Simulation summary

When gaseous ZrCl3(O2CH) (name: trichloro(formato)zirconium) is calculated with ωB97X-D3(BJ), the smallest ∠(Cl–Zr–O) is 89 degrees, the θ_max(Cl–Zr–O) is 148 degrees and the angle subtended at Zr by two O atoms is 59 degrees.